Calculated properties

According to r2SCAN-D4//ωB97X-D3(BJ), the gas-phase dissociative electron attachment e⁻ + MoO2(NEtMe) → MoO2 + NEtMe⁻ (remark: not checked against measurements) has a thermodynamic threshold energy at 0 K of 3.28 eV. According to r2SCAN-D4//ωB97X-D3(BJ), ion-pair production in the gas phase (e + Ni(CO)2(PH3) → PH3⁺ + Ni(CO)2⁻ + e) (remark: not checked against measurements; the double hybrid and the other functionals disagree) has a thermodynamic threshold energy at 0 K of 10.23 eV. According to PBE0-D3(BJ)//ωB97X-D3(BJ), the gas-phase ion-pair formation e⁻ + GaMe2(NCO) → GaMe(NCO)⁺ + CH3⁻ + e⁻ (remark: not checked against measurements) has a thermodynamic threshold energy at 0 K of 10.12 eV. At the B2GP-PLYP-D3(BJ)//ωB97X-D3(BJ) level, the gas-phase DEA reaction SeOCl + e⁻ → SeO + Cl⁻ (remark: not checked against measurements) shows a thermodynamic threshold energy at 0 K of -1.36 eV. At the r2SCAN-D4//ωB97X-D3(BJ) level, the gas-phase dissociative ionization e⁻ + NiCl2(OMe2) → NiCl(OMe2) + Cl⁺ + 2 e⁻ (remark: not checked against measurements; the double hybrid and the other functionals disagree) shows a thermodynamic threshold energy at 0 K of 16.64 eV. According to r2SCAN-D4//ωB97X-D3(BJ), the dissociative attachment process e + MoF2(OH) → F + MoF(OH)⁻ in the gas phase (remark: not checked against measurements; a ground state's spin is unsure) has a thermodynamic threshold energy at 0 K of 4.64 eV. According to r2SCAN-D4//ωB97X-D3(BJ), the gas-phase dissociative electron attachment e⁻ + GaMe2(tBu) → GaMe(tBu)⁻ + CH3 (remark: not checked against measurements) has a thermodynamic threshold energy at 0 K of 1.89 eV. At the ωB97M-V//ωB97X-D3(BJ) level, the gas-phase DEA reaction BF2Br + e⁻ → BFBr + F⁻ (remark: not checked against measurements) shows a thermodynamic threshold energy at 0 K of 3.90 eV. According to ωB97M-V//ωB97X-D3(BJ), the gas-phase dissociative electron attachment e⁻ + SrMe2 → SrMe + CH3⁻ (remark: not checked against measurements) has a thermodynamic threshold energy at 0 K of 2.05 eV. According to ωB97M-V//ωB97X-D3(BJ), the gas-phase reaction e + RhCl(CO)3 → CO⁺ + RhCl(CO)2 + 2e (remark: not checked against measurements) has a thermodynamic threshold energy at 0 K of 15.50 eV. According to B2GP-PLYP-D3(BJ)//ωB97X-D3(BJ), the gas-phase dissociative ionization e⁻ + SnH2(py) → SnH(py)⁺ + H + 2 e⁻ (py: pyridine) (remark: not checked against measurements) has a thermodynamic threshold energy at 0 K of 8.22 eV. According to CCSD(T)//ωB97X-D3(BJ), O⁺ fragment ion production via e⁻ + COCl2 → CCl2 + O⁺ + 2e⁻ in the gas phase (remark: not checked against measurements) has a thermodynamic threshold energy at 0 K of 20.60 eV. According to ωB97M-V//ωB97X-D3(BJ), the gas-phase dissociative ionization e⁻ + IrCp(CO)(PF3) → IrCp(PF3) + CO⁺ + 2 e⁻ (remark: not checked against measurements; a ground state's spin is unsure) has a thermodynamic threshold energy at 0 K of 17.12 eV. At the B2GP-PLYP-D3(BJ)//ωB97X-D3(BJ) level, the gas-phase dissociative ionization e⁻ + NiCl2(NMe3) → NiCl2⁺ + NMe3 + 2 e⁻ (remark: not checked against measurements; a ground state's spin is unsure) shows a thermodynamic threshold energy at 0 K of 12.92 eV. At the PBE0-D3(BJ)//ωB97X-D3(BJ) level, the gas-phase ion-pair formation e⁻ + AlH(NEtMe2) → AlH⁻ + NEtMe2⁺ + e⁻ (remark: not checked against measurements) shows a thermodynamic threshold energy at 0 K of 7.88 eV. At the r2SCAN-D4//ωB97X-D3(BJ) level, H⁺ fragment ion production via e⁻ + SnH(NH2)2 → Sn(NH2)2 + H⁺ + 2e⁻ in the gas phase (remark: not checked against measurements) shows a thermodynamic threshold energy at 0 K of 14.77 eV. At the ωB97M-V//ωB97X-D3(BJ) level, the gas-phase DEA reaction CH2FCN + e⁻ → CH2CN + F⁻ (parent molecule: fluoroacetonitrile) (remark: not checked against measurements) shows a thermodynamic threshold energy at 0 K of 0.87 eV. According to CCSD(T)//ωB97X-D3(BJ), the dipolar dissociation (DD) channel e⁻ + SbHCl2 → Cl⁻ + [SbHCl]⁺ + e⁻ (gas phase) (remark: not checked against measurements) has a thermodynamic threshold energy at 0 K of 8.17 eV. According to r2SCAN-D4//ωB97X-D3(BJ), the process e⁻ + TaO(OH) → TaO⁻ + OH (DEA, gas phase) (remark: not checked against measurements) has a thermodynamic threshold energy at 0 K of 4.27 eV. According to B2GP-PLYP-D3(BJ)//ωB97X-D3(BJ), gas-phase dissociative electron capture by [AlF3(thf)] producing F⁻ and neutral [AlF2(thf)] (thf: tetrahydrofuran) (remark: not checked against measurements) has a thermodynamic threshold energy at 0 K of 3.81 eV. At the CCSD(T)//ωB97X-D3(BJ) level, the gas-phase ion-pair formation e⁻ + CH2CHO → C2H3⁺ + O⁻ + e⁻ (parent molecule: vinoxy radical) (remark: not checked against measurements) shows a thermodynamic threshold energy at 0 K of 12.60 eV. According to B2GP-PLYP-D3(BJ)//ωB97X-D3(BJ), ion-pair production in the gas phase (e + WF4(OH) → WF4⁺ + OH⁻ + e) (remark: not checked against measurements) has a thermodynamic threshold energy at 0 K of 11.23 eV. According to PBE0-D3(BJ)//ωB97X-D3(BJ), the gas-phase dissociative electron attachment e⁻ + GeHMeCl → GeHMe⁻ + Cl (remark: not checked against measurements) has a thermodynamic threshold energy at 0 K of 2.39 eV. At the B2GP-PLYP-D3(BJ)//ωB97X-D3(BJ) level, Cl⁺ fragment ion production via e⁻ + TiCl4(OH2) → TiCl3(OH2) + Cl⁺ + 2e⁻ in the gas phase (remark: not checked against measurements) shows a thermodynamic threshold energy at 0 K of 16.29 eV. According to r2SCAN-D4//ωB97X-D3(BJ), the gas-phase dissociative electron attachment e⁻ + NEtMe2 → CH3N(CH2)CH2CH3⁻ + H (parent molecule: ethyldimethylamine) (remark: not checked against measurements) has a thermodynamic threshold energy at 0 K of 4.10 eV. According to PBE0-D3(BJ)//ωB97X-D3(BJ), the gas-phase dissociative ionization e⁻ + InMe2(NEt2) → InMe2⁺ + NEt2 + 2 e⁻ (remark: not checked against measurements) has a thermodynamic threshold energy at 0 K of 8.30 eV. According to B2GP-PLYP-D3(BJ)//ωB97X-D3(BJ), the gas-phase ion-pair formation e⁻ + WOCl4(SMe2) → WOCl4⁻ + Me2S⁺ + e⁻ (remark: not checked against measurements) has a thermodynamic threshold energy at 0 K of 5.89 eV. According to B2GP-PLYP-D3(BJ)//ωB97X-D3(BJ), the gas-phase dissociative electron attachment e⁻ + PMe2(NCO) → PMe2 + NCO⁻ (remark: not checked against measurements) has a thermodynamic threshold energy at 0 K of 0.36 eV. At the B2GP-PLYP-D3(BJ)//ωB97X-D3(BJ) level, the gas-phase DEA reaction TaH2F3 + e⁻ → TaHF3 + H⁻ (remark: not checked against measurements) shows a thermodynamic threshold energy at 0 K of 2.27 eV. According to B2GP-PLYP-D3(BJ)//ωB97X-D3(BJ), the gas-phase dissociative ionization e⁻ + GeH3(tBu) → GeH3 + tBu⁺ + 2 e⁻ (remark: not checked against measurements) has a thermodynamic threshold energy at 0 K of 9.69 eV. According to PBE0-D3(BJ)//ωB97X-D3(BJ), the gas-phase dissociative electron attachment e⁻ + TiCpMe3 → TiCpMe2 + CH3⁻ (remark: not checked against measurements) has a thermodynamic threshold energy at 0 K of 2.36 eV. At the r2SCAN-D4//ωB97X-D3(BJ) level, the gas-phase dissociative electron attachment e⁻ + ZrCpBr3 → ZrCpBr2 + Br⁻ (remark: not checked against measurements) shows a thermodynamic threshold energy at 0 K of 0.75 eV.